DFT results

PBE run on Ge₂Bi₂Te₅ (Cm), +2% biaxial strain parallel to (100) (remark: doubtful: the gap is so narrow that the bands may be inverted) finished: electron effective mass = 0.15 m_e